First-principles data

When the gas-phase reaction Zn(iPr)2 + HF → Zn(iPr)F + C3H8 is calculated with PBE0-D3(BJ) (remark: not checked against measurements; the barrier from the reactants' complex may be much higher), the one-step enthalpic barrier at 298 K, measured from the isolated reactants is 25.2 kJ mol⁻¹ and the ΔS^‡ of the elementary step at 298 K and 1 bar, vs. separated reactants is -135 J/(mol K).
When the gas-phase reaction MoOF4 + SiH(NH2)3 → MoH(O)F3 + SiF(NH2)3 (second reactant: a molecular model of a hydride on nitride; surface modeled: silicon nitride) is calculated with ωB97M-V//ωB97X-D3(BJ) (remark: not checked against measurements; another of the model's groups binds in the highest saddle, which may lie too low), the enthalpy barrier at 298 K with respect to the free reactants on the singlet potential energy surface is 19.8 kJ mol⁻¹.
We ran PBE0-D3(BJ)//ωB97X-D3(BJ) on the MoOCl3 + HCl abstraction channel of the gas-phase H + MoOCl4 reaction (remark: the same calculation in ωB97M-V missed its lab check on activation energies) and found that its enthalpy of activation at 298 K (doublet pathway, from separated reactants) is -8.0 kJ mol⁻¹.
We ran ωB97M-V on the gas-phase reaction Mo(NtBu)2(Me-amd)2 + NH3 → Mo(NtBu)2(NH2)(Me-amd) + HMe-amd (Me-amd: N,N'-dimethylacetamidinato) (remark: not checked against measurements; the saddle lies below the separated products; the barrier from the reactants' complex may be much higher) and found that its one-step enthalpic barrier at 298 K, measured from the isolated reactants is 23.9 kJ mol⁻¹, its single-step activation free energy from separated reactants at 298 K and 1 bar is 80 kJ mol⁻¹, its single-step activation free energy from separated reactants at 500 K and 1 bar is 116 kJ mol⁻¹, its single-step activation free energy from separated reactants at 700 K and 1 bar is 151 kJ mol⁻¹ and its ΔS^‡ of the elementary step at 298 K and 1 bar, vs. separated reactants is -187 J/(mol K).
When the gas-phase reaction In(OiPr)3 + NH3 → In(NH2)(OiPr)2 + iPrOH is calculated with r²SCAN-D4//PBE0-D3(BJ) (remark: not checked against measurements; the saddle lies below the separated products; the reactants first form a complex; the barrier from the reactants' complex may be much higher), the one-step enthalpic barrier at 298 K, measured from the isolated reactants is -42.2 kJ mol⁻¹.
We ran ωB97M(2)//PBE0-D3(BJ) on the gas-phase reaction SbEt3 + H2O → SbEt2(OH) + C2H6 (remark: not checked against measurements; the barrier from the reactants' complex may be much higher) and found that its one-step enthalpic barrier at 298 K, measured from the isolated reactants is 189.3 kJ mol⁻¹.
We ran PBE0-D3(BJ) on the gas-phase reaction WHBr4 → WBr3 + HBr (remark: not checked against measurements; the products need a change of spin) and found that its ΔH^‡(298 K), single step is 190.5 kJ mol⁻¹ and its ΔS‡ (298 K, 1 bar), one step is 25 J/(mol K).
When the gas-phase reaction Al(iBu)3 + HF → Al(iBu)2F + isobutane is calculated with CCSD(T)//PBE0-D3(BJ) (remark: not checked against measurements; the reactants first form a complex; the barrier from the reactants' complex may be much higher), the one-step enthalpic barrier at 298 K, measured from the isolated reactants is -20.1 kJ mol⁻¹.
We ran PW6B95-D3(BJ)//ωB97X-D3(BJ) on the gas-phase abstraction Pt(acac)2 + H → Pt(CH3C(O)CHC(CH2)O)(acac) + H2 (acac: acetylacetonate) (remark: the same calculation in ωB97M-V missed its lab check on activation energies) and found that its enthalpy of activation at 298 K (doublet pathway, from separated reactants) is 19.0 kJ mol⁻¹.
We ran CCSD(T)//ωB97X-D3(BJ) on the oxidative addition reaction MoCl4 + H2O → MoH(OH)Cl4 in the gas phase (remark: the same calculation in ωB97M-V missed its lab check on activation energies; its basis overbinds saddles with such heavy atoms, so the barrier is probably too low) and found that its activation enthalpy ΔH‡ at 298 K for the triplet pathway from isolated reactants is 286.4 kJ mol⁻¹.
When the gas-phase reaction Mo(NtBu)2(OiPr)2 → Mo(NtBu)2(OH)(OiPr) + propene is calculated with ωB97M(2)//PBE0-D3(BJ) (remark: not checked against measurements), the ΔH^‡(298 K), single step is 243.3 kJ mol⁻¹.
When the ligand redistribution Al(CH3)3(g) + Si2H6(g) → AlH(CH3)2(g) + CH3SiH2SiH3(g) is calculated with r²SCAN-D4//ωB97X-D3(BJ) (remark: not checked against measurements), the enthalpy barrier at 298 K with respect to the free reactants on the singlet potential energy surface is 73.8 kJ mol⁻¹.